Relaxed structures from a DFT study of Ca on Al's site next to Ca on Al's site in AlN (P63mc)

They can include metastable forms, forms that only their symmetry keeps from distorting, and reference structures, such as a clean host or a free molecule. Many lattices were held, and may come from another functional. Learned potentials proposed many of the starting structures, and made any amorphous part.

A supercell with the defect (78 Al, 2 Ca and 80 N atoms, charge -1, net moment 1 μB), relaxed in HSE06:
160
Lattice="-12.4285 0 0 6.2142 -5.3817 9.9579 -1.5536 13.4542 0" pbc="T T T"
Al -12.432 1.803 0.036
Al -9.327 1.794 0.004
Al -6.229 1.8 0.027
Al -4.674 4.503 0.025
Al -1.538 4.496 0.022
Al -9.317 7.169 0.001
Al -3.104 7.179 0
Al -7.765 9.868 0
Al -6.21 12.539 0.021
Al -3.112 12.553 0.038
Al -3.126 1.807 0.053
Al -10.869 9.869 0.061
N -10.904 -0.874 1.869
N -7.744 -0.873 1.866
N -4.652 -0.9 1.911
N -1.558 -0.923 1.938
N -9.318 1.793 1.905
N -6.215 1.801 1.913
N -3.138 1.813 1.945
N 0.013 1.817 1.931
N -10.87 4.476 1.895
N -7.761 4.466 1.886
N -4.666 4.496 1.915
N -1.554 4.484 1.913
N -9.31 7.147 1.886
N -0.005 7.143 1.866
N -6.209 7.17 1.888
N -3.105 7.175 1.899
N -7.746 9.874 1.885
N -4.656 9.865 1.882
N -1.574 9.875 1.868
N -10.865 9.867 2.001
Al -1.558 0.9 2.45
Al -10.879 0.911 2.5
Al -7.763 0.907 2.503
Al -4.669 0.895 2.506
Al -9.318 3.588 2.492
Al -6.21 3.588 2.503
Al -3.113 3.598 2.508
Al 0.002 3.598 2.505
Al -10.879 6.271 2.473
Al -7.749 6.255 2.479
Al -4.659 6.286 2.501
Al -1.557 6.274 2.503
Al -9.251 8.927 2.513
Al -0.061 8.929 2.464
Al -6.196 8.964 2.477
Al -3.111 8.972 2.488
Al -4.662 11.648 2.505
Al -10.876 11.746 2.463
Al -7.769 11.668 2.479
Al -1.549 11.655 2.493
N -9.323 -1.454 4.286
N -0.267 8.81 4.287
N -6.22 -1.769 4.366
N -3.111 -1.795 4.402
N 0.012 -1.796 4.398
N -4.657 0.894 4.401
N -1.56 0.898 4.377
N -7.732 0.968 4.399
N 1.521 0.972 4.392
N -9.318 3.597 4.393
N -6.185 3.582 4.395
N -3.116 3.579 4.403
N -0.017 3.605 4.397
N -7.701 6.196 4.356
N -1.594 6.227 4.399
N -4.653 6.273 4.396
N 1.531 6.264 4.359
N -9.049 8.803 4.367
N -6.138 8.951 4.354
N -3.154 8.964 4.38
Ca 1.538 9.89 4.815
Al -9.264 7.057 4.937
Al -7.656 9.871 4.943
Al -4.661 -0.895 4.985
Al -1.552 -0.893 4.968
Al -7.755 -0.825 4.965
Al 1.54 -0.813 4.963
Al -9.322 1.804 4.975
Al -6.185 1.811 4.994
Al -3.106 1.788 4.974
Al -0.028 1.818 4.972
Al -7.742 4.448 4.99
Al -4.654 4.489 4.989
Al -1.573 4.467 4.991
Al 1.547 4.48 4.98
Al -0.046 7.132 4.962
Al -6.209 7.171 4.968
Al -3.112 7.178 4.978
Al -1.61 9.84 4.96
Al -4.655 9.868 4.989
N -5.971 -3.441 6.782
N -9.321 6.867 6.773
N -3.064 -3.581 6.883
N -0.048 -3.584 6.87
N -7.762 -0.887 6.886
N -1.552 -0.893 6.874
N -4.624 -0.847 6.88
N 1.517 -0.834 6.872
N -6.192 1.793 6.896
N -3.097 1.81 6.882
N -0.026 1.798 6.876
N 3.109 1.787 6.878
N -7.729 4.416 6.888
N 1.522 4.421 6.878
N -4.654 4.486 6.891
N -1.564 4.479 6.892
N -6.215 7.176 6.881
N -3.108 7.172 6.889
N 0 7.167 6.885
N 2.746 -3.371 7.051
Ca 3.081 8.969 7.359
Al -6.163 -1.756 7.459
Al -3.102 -1.791 7.46
Al -0.001 -1.789 7.46
Al 3.065 -1.627 7.547
Al -7.756 0.913 7.466
Al -4.637 0.913 7.474
Al -1.559 0.893 7.465
Al 1.533 0.941 7.467
Al -6.186 3.574 7.494
Al -3.11 3.592 7.486
Al -0.022 3.572 7.473
Al 3.11 3.581 7.458
Al -7.76 6.215 7.451
Al 1.55 6.208 7.456
Al -4.666 6.276 7.479
Al -1.558 6.265 7.469
Al -0.147 8.925 7.549
Al -6.173 8.994 7.459
Al -3.122 8.965 7.476
N -4.663 -4.474 9.364
N -1.556 -4.479 9.37
N 1.526 -4.502 9.423
N -6.212 -1.783 9.37
N -3.105 -1.796 9.364
N 0.008 -1.795 9.366
N 3.107 -1.756 9.423
N -4.652 0.897 9.368
N -1.551 0.892 9.365
N 1.552 0.908 9.367
N 4.66 0.902 9.363
N -6.198 3.592 9.397
N -3.112 3.59 9.391
N -0.005 3.584 9.369
N 3.106 3.584 9.357
N -7.776 6.279 9.354
N -4.663 6.275 9.388
N -1.552 6.276 9.364
N 1.551 6.273 9.365
N 4.643 -4.476 9.6
Al -6.21 1.785 9.947
Al 4.654 4.491 9.944
Al -6.233 7.186 9.94
Al -3.101 7.182 9.947
Al -4.655 -0.899 9.956
Al -1.552 -0.904 9.951
Al -0.003 1.795 9.956
Al 1.556 4.481 9.95
